Computed values

Task: estimate the DFT (r2SCAN) result for Ca5Ag2 (C2/c).
Answer: EFG tensor eigenvalue V_zz for Ag 3.53 ×10²¹ V/m² and asymmetry parameter η of the Ag EFG tensor 0.52

Q: What does DFT (r2SCAN) give for Sc5RhAl4 (P4/mmm)?
A: The EFG tensor eigenvalue V_zz for Rh is -4.25 ×10²¹ V/m² and the asymmetry parameter η of the Rh EFG tensor is 0.00.

Task: estimate the r2SCAN+U result for Y2CrO5 (Pnma).
Answer: EFG tensor eigenvalue V_zz for Cr -9.19 ×10²¹ V/m², asymmetry parameter η of the Cr EFG tensor 0.79, size of the Cr NMR quadrupolar coupling C_Q 33.3 MHz and Cr NQR frequency ν_NQR (highest line) 18.3 MHz

Task: estimate the r2SCAN+rVV10 result for Cs2TaCl6 (Fm-3m).
Answer: EFG tensor eigenvalue V_zz for Cs -1.31 ×10²¹ V/m², asymmetry parameter η of the Cs EFG tensor 0.00, size of the Cs NMR quadrupolar coupling C_Q 0.109 MHz, Cs NQR frequency ν_NQR (highest line) 0.023 MHz, EFG tensor eigenvalue V_zz for Ta -27.4 ×10²¹ V/m² and asymmetry parameter η of the Ta EFG tensor 0.00